| compound | space group | case | functional | result |
|---|---|---|---|---|
| beryllium mercury selenide (Be3HgSe4) | P-43m | - | LDA | mh* (harmonic average over directions) 0.372 m0; G_VRH 35.08 GPa; E_Hill 91.25 GPa; C11 110.7 GPa; C12 59.02 GPa |
| Mg5Zr4 intermetallic | I4/mmm | -1% (110) biaxial strain | HSE06 | atomic volume 23 Å³ per atom |